Calculated properties

1. orthorhombic RaAlInTe4 (I222, orthorhombic), -2.4% [100] uniaxial strain: PET-MAD-S 1.6 (machine-learned potential) cell volume per atom 39 Å^3/atom
2. BaPdSi3 (Fmm2): BLYP cell volume per atom 22 Å^3/atom
3. rhombohedral LuLaO2 (R-3m, rhombohedral): SevenNet-l3i5 (machine-learned potential) cell volume per atom 15 Å^3/atom
4. Sc2YAlO6 (R-3): PET-OMAD-S (machine-learned potential) cell volume per atom 12 Å^3/atom
5. BaTa2As2O11 (R-3m), -1.2% biaxial strain in the (11-20) plane: r²SCAN cell volume per atom 15 Å^3/atom
6. orthorhombic Ta2Nb2AsN3 (Pmm2, orthorhombic): HSEsol cell volume per atom 12 Å^3/atom
7. NbRh3Ga2 (P4/mmm): PET-OMat-S (machine-learned potential) cell volume per atom 15 Å^3/atom
8. Ba2N2Cl (C2/c): BEEF-vdW cell volume per atom 25 Å^3/atom